According to GGA-PBEsol, amorphous-phase Ru36Al24O40 (melt-quench model) (remark: its elements have begun to separate, so it may depend on the cell's size; a learned potential made the glass) has a typical spacing between each aluminum atom and the closest other aluminum atom of 2.77 Å, a representative nearest-Ru distance for Al atoms of 3.12 Å, a representative nearest-O distance for Al atoms of 1.76 Å, a typical spacing between each ruthenium atom and the closest other ruthenium atom of 2.46 Å, a representative nearest-O distance for Ru atoms of 2.23 Å and a typical spacing between each oxygen atom and the closest other oxygen atom of 2.52 Å.
According to GGA-PBEsol, random substitution of nickel by aluminum in cubic trinickel aluminide (No. 221) (16% of Ni sites or 12.0 defects per 100 total sites, initial magnetic moments parallel) has a typical Al–Al NN distance of 2.62 Å, a typical d_NN(Al→Ni) of 2.41 Å and a typical Ni–Ni NN distance of 2.48 Å.